H3PO4-mediated Si–O bond scission in the SiO2 model cluster Si(OSiH3)(OH)2-OSiH3 in water, 1 further explicit water, [etchant] = 1 M, associative path, not the lowest found by r2SCAN-D4/SMD//B3LYP-D4 (remark: this method missed its lab check; a structure keeps a stray imaginary mode) -> Gibbs free energy barrier at 25 °C (largest rise from the reactants or any preceding minimum) 75.4 kJ/mol
the aqueous cleavage of the Ge-O bond of Ge(OGeH3)2(OH)-OGeH3 (a cluster model of GeO2) by water, 3 further explicit waters, in pure water, associative path by PBE0-D3(BJ)/SMD//B3LYP-D4 (remark: this method missed its lab check) -> Gibbs free energy barrier at 25 °C (largest rise from the reactants or any preceding minimum) 64.2 kJ/mol, log10(k_Eyring/s⁻¹) per bond at 25 °C in pure water 1.5
the aqueous cleavage of the Ta-N bond of TaO(OH)2-NHTaO(OH)2 (a cluster model of the oxidised surface of a nitride of Ta) by OH⁻, 3 further explicit waters, etchant at 1 mol/L, hydrolysis by PBE0-D3(BJ)/SMD//B3LYP-D4 (remark: this method missed its lab check; the metal has fewer neighbors than in many solids, so may react far more easily than its film; the metal may hold too few waters; ωB97M-V's barriers on metals are below measured ones; forms with a further bridge, which can be much lower, were left out) -> Gibbs free energy barrier at 25 °C (largest rise from the reactants or any preceding minimum) 37.4 kJ/mol, per-bond log10 TST rate (rate in s⁻¹) for 1 M etchant at T = 25 °C 6.2
the aqueous cleavage of the Hf-O bond of HfF3-OHf(OH)3 (a cluster model of HfO2) by HF with H3O⁺, 3 further explicit waters, etchant at 1 mol/L, its parts already together, an alternative to the lowest path found, a path on which the metal first binds the new group by ωB97M-V/SMD//B3LYP-D4 (remark: this method missed its lab check; a structure keeps a stray imaginary mode; the metal has fewer neighbors than in many solids, so may react far more easily than its film; the metal may hold too few waters; ωB97M-V's barriers on metals are below measured ones; forms with a further bridge, which can be much lower, were left out) -> Gibbs free energy barrier at 25 °C (largest rise from the reactants or any preceding minimum) 52.3 kJ/mol
the aqueous cleavage of the Ti-N bond of Ti(OH)3-NHTi(OH)3 (a cluster model of the oxidised surface of a nitride of Ti) by NH2OH (by its O), 3 further explicit waters, etchant at 1 mol/L, a path on which the metal first binds the new group by LC-ωPBE-D3(BJ)/SMD//B3LYP-D4 (remark: this method missed its lab check; rough, as its top isn't a saddle; the metal has fewer neighbors than in many solids, so may react far more easily than its film; the metal may hold too few waters; ωB97M-V's barriers on metals are below measured ones; forms with a further bridge, which can be much lower, were left out) -> Gibbs free energy barrier at 25 °C (largest rise from the reactants or any preceding minimum) 22.0 kJ/mol, per-bond log10 TST rate (rate in s⁻¹) for 1 M etchant at T = 25 °C 8.9
aqueous cleavage of the In-O bond of In(OH)2(H2O)-OGa(OH)2(H2O) (a cluster model of an oxide of In, Ga, Zn or Sn, such as IGZO or ITO) by H2O2 (keeping its O-O bond), 3 extra explicit H2O, [etchant] = 1 M, incoming ligand coordinates to the metal first by ωB97M-V/SMD//B3LYP-D4 (remark: this method missed its lab check; the metal has fewer neighbors than in many solids, so may react far more easily than its film; the metal may hold too few waters; ωB97M-V's barriers on metals are below measured ones; forms with a further bridge, which can be much lower, were left out) -> Gibbs free energy barrier at 25 °C (largest rise from the reactants or any preceding minimum) 39.4 kJ/mol, per-bond log10 TST rate (rate in s⁻¹) for 1 M etchant at T = 25 °C 5.9
H3PO4-mediated Ga–P bond scission in the GaP model cluster Ga(OH)2(H2O)-PH2 in water, 2 extra explicit H2O, [etchant] = 1 M, incoming ligand coordinates to the metal first by r2SCAN-D4/SMD//B3LYP-D4 (remark: this method missed its lab check; the metal has fewer neighbors than in many solids, so may react far more easily than its film; the metal may hold too few waters; ωB97M-V's barriers on metals are below measured ones) -> Gibbs free energy barrier at 25 °C (largest rise from the reactants or any preceding minimum) 49.6 kJ/mol, per-bond log10 TST rate (rate in s⁻¹) for 1 M etchant at T = 25 °C 4.1
HF-mediated Ti–O bond scission in the TiO2 model cluster Ti(OH)3-OTi(OH)3 in water, 1 further explicit water, etchant at 1 mol/L, an alternative to the lowest path found, a path on which the metal first binds the new group by r2SCAN-D4/SMD//B3LYP-D4 (remark: this method missed its lab check; the metal has fewer neighbors than in many solids, so may react far more easily than its film; the metal may hold too few waters; ωB97M-V's barriers on metals are below measured ones; forms with a further bridge, which can be much lower, were left out) -> Gibbs free energy barrier at 25 °C (largest rise from the reactants or any preceding minimum) 47.4 kJ/mol
reaction of the WO3 model cluster WO2(OH)-OWO2OH with two molecules of HF in water that breaks the W–O bond, explicit solvation by 3 further H2O, 1 mol/L etchant with its constituents already together, a pathway other than the lowest identified, initiated by coordination of the new group to the metal by r2SCAN-D4/SMD//B3LYP-D4 (remark: this method missed its lab check; rough, as a constrained structure stands in for a saddle; the metal has fewer neighbors than in many solids, so may react far more easily than its film; the metal may hold too few waters; ωB97M-V's barriers on metals are below measured ones; forms with a further bridge, which can be much lower, were left out) -> Gibbs free energy barrier at 25 °C (largest rise from the reactants or any preceding minimum) 53.2 kJ/mol
the aqueous cleavage of the Si-N bond of Si(NH2)(OH)2-NH2 (a cluster model of silicon nitride) by HO2⁻ (keeping its O-O bond), 3 further explicit waters, etchant at 1 mol/L, an alternative to the lowest path found, associative path by ωB97M-V/SMD//B3LYP-D4 (remark: this method missed its lab check; ωB97M-V's Si-N barriers are far below those from measured etch rates) -> Gibbs free energy barrier at 25 °C (largest rise from the reactants or any preceding minimum) 41.2 kJ/mol
HF attack on the germanium model cluster Ge(OH)F2-GeH3 with Ge–Ge bond rupture in aqueous solution, 3 additional explicit water molecules, 1 M etchant, associative pathway, not the lowest path found by ωB97M-V/SMD//B3LYP-D4 (remark: this method missed its lab check; ωB97M-V's barriers for Ge and SiGe are far above those from measured etch rates) -> Gibbs free energy barrier at 25 °C (largest rise from the reactants or any preceding minimum) 205.7 kJ/mol
breaking of the Si-N bond in a cluster model of SiCN, Si(NH2)3-N(CH3)SiH3, by HF with H3O⁺ participation in the aqueous phase, 3 more waters included explicitly, 1 mol dm⁻³ etchant with its components already associated, proceeds associatively, not by the lowest path found by ωB97M-V/SMD//B3LYP-D4 (remark: this method missed its lab check; rough, as a constrained structure stands in for a saddle; ωB97M-V's Si-N barriers are far below those from measured etch rates) -> Gibbs free energy barrier at 25 °C (largest rise from the reactants or any preceding minimum) 54.3 kJ/mol
Si(OH)3-OSi(NH2)3 + OH⁻ reaction in water (Si–O cleavage, silicon oxynitride cluster model), microsolvated by 3 extra waters, 1 mol/L etchant, associative route by ωB97M-V/SMD//B3LYP-D4 (remark: this method missed its lab check) -> Gibbs free energy barrier at 25 °C (largest rise from the reactants or any preceding minimum) 56.2 kJ/mol, per-bond log10 TST rate (rate in s⁻¹) for 1 M etchant at T = 25 °C 2.9, log_10 of the second-order transition-state theory rate constant per bond in M⁻¹ s⁻¹ (25 °C, dilute limit) 4.7
the aqueous cleavage of the Si-N bond of Si(SiH3)3-NHSiH3 (a cluster model of silicon-rich nitride) by water, 3 further explicit waters, in pure water, associative path by ωB97M-V/SMD//B3LYP-D4 (remark: this method missed its lab check; ωB97M-V's Si-N barriers are far below those from measured etch rates) -> Gibbs free energy barrier at 25 °C (largest rise from the reactants or any preceding minimum) 102.3 kJ/mol, log10(k_Eyring/s⁻¹) per bond at 25 °C in pure water -5.1
aqueous Si-N bond-breaking etch reaction between two HF molecules and the Si(NHSiH3)(NH2)2-NHSiH3 cluster model of SiN_x, associative reaction path, 1 M etchant as a preformed complex, 3 added explicit waters by PBE0-D3(BJ)/SMD//B3LYP-D4 (remark: this method missed its lab check; probably overstates the barrier, as another protonated group would leave first; ωB97M-V's Si-N barriers are far below those from measured etch rates) -> Gibbs free energy barrier at 25 °C (largest rise from the reactants or any preceding minimum) 46.5 kJ/mol, base-10 logarithm of the per-bond Eyring rate in s⁻¹ at 25 °C and a pre-associated etchant concentration of 1 mol L⁻¹ 4.6
F⁻-mediated splitting of Ge(OH)3-OGe(OH)3 (GeO2 model cluster) at its Ge–O bond under aqueous conditions, 4 additional explicit water molecules, 1 M etchant, associative pathway, not the lowest path found by PBE0-D3(BJ)/SMD//B3LYP-D4 (remark: this method missed its lab check) -> Gibbs free energy barrier at 25 °C (largest rise from the reactants or any preceding minimum) 61.9 kJ/mol
HF2⁻-induced splitting of Ge(OH)3-OGe(OH)3 (GeO2 model cluster) at its Ge–O bond under aqueous conditions, microsolvated by 6 extra waters, 1 mol/L etchant, associative route by ωB97M-V/C-PCM//B3LYP-D4 (remark: this method missed its lab check) -> Gibbs free energy barrier at 25 °C (largest rise from the reactants or any preceding minimum) 17.8 kJ/mol, per-bond log10 TST rate (rate in s⁻¹) for 1 M etchant at T = 25 °C 9.7
HF2⁻-induced splitting of SiF3-OSiH3 (SiO2 model cluster) at its Si–O bond under aqueous conditions, 4 additional explicit water molecules, 1 M etchant, associative mechanism, second alternative to the lowest pathway found by ωB97M-V/SMD//B3LYP-D4 (remark: this method missed its lab check; rough, as a constrained structure stands in for a saddle) -> Gibbs free energy barrier at 25 °C (largest rise from the reactants or any preceding minimum) 30.1 kJ/mol
the aqueous oxidation of the Cd-S bond of Cd(OH)(H2O)2-SH (a cluster model of CdS) by H2O2, 3 further explicit waters, etchant at 1 mol/L, an alternative to the lowest path found, multistep oxidation by ωB97M-V/SMD//B3LYP-D4 (remark: this method missed its lab check; a structure keeps a stray imaginary mode; probably too high, as this functional overestimates saddles with a long O-O bond; the metal has fewer neighbors than in many solids, so may react far more easily than its film; the metal may hold too few waters; ωB97M-V's barriers on metals are below measured ones) -> Gibbs free energy barrier at 25 °C (largest rise from the reactants or any preceding minimum) 135.3 kJ/mol
HF-mediated Si–N bond scission in the SiBN model cluster Si(NH2)3-NHBH2 in water, microsolvated by 3 extra waters, 1 mol/L etchant, associative route by LC-ωPBE-D3(BJ)/SMD//B3LYP-D4 (remark: this method missed its lab check; probably overstates the barrier, as another protonated group would leave first; ωB97M-V's Si-N barriers are far below those from measured etch rates) -> Gibbs free energy barrier at 25 °C (largest rise from the reactants or any preceding minimum) 91.1 kJ/mol, per-bond log10 TST rate (rate in s⁻¹) for 1 M etchant at T = 25 °C -3.2
wet-etch cleavage of the Si–O linkage of the Si cluster Si(SiH3)3–OH by water in aqueous medium, associative reaction in pure water with 3 more waters included explicitly by r2SCAN-D4/SMD//B3LYP-D4 (remark: this method missed its lab check) -> Gibbs free energy barrier at 25 °C (largest rise from the reactants or any preceding minimum) 90.4 kJ/mol, log10(k_Eyring/s⁻¹) per bond at 25 °C in pure water -3.0
the aqueous cleavage of the Si-O bond of Si(CF3)(OH)2-OSiH3 (a cluster model of a low-k film or a silane's monolayer) by H3PO4, 3 further explicit waters, etchant at 1 mol/L, an alternative to the lowest path found, associative path by r2SCAN-D4/SMD//B3LYP-D4 (remark: this method missed its lab check) -> Gibbs free energy barrier at 25 °C (largest rise from the reactants or any preceding minimum) 37.7 kJ/mol
aqueous-phase Si–H bond scission by H2O with NH3 assistance in the Si model cluster Si(SiH3)2F-H, microsolvated by 3 extra waters, 1 mol/L etchant, associative route by DLPNO-CCSD(T)/CBS//B3LYP-D4 plus ωB97M-V/SMD solvation (remark: this method missed its lab check) -> Gibbs free energy barrier at 25 °C (largest rise from the reactants or any preceding minimum) 67.7 kJ/mol, per-bond log10 TST rate (rate in s⁻¹) for 1 M etchant at T = 25 °C 0.9
Si–N bond cleavage in the silicon nitride cluster model Si(NH2)3-NH2 by HF with H3PO4 in aqueous solution, associative reaction path, 1 M etchant as a preformed complex, 3 added explicit waters by r2SCAN-D4/SMD//B3LYP-D4 (remark: this method missed its lab check; another of the molecules may react from a side branch more easily; ωB97M-V's Si-N barriers are far below those from measured etch rates) -> activation free energy at 25 °C (largest rise from the reactants or any earlier minimum, on or off the pathway) 38.8 kJ/mol, base-10 logarithm of the per-bond Eyring rate in s⁻¹ at 25 °C and a pre-associated etchant concentration of 1 mol L⁻¹ 6.0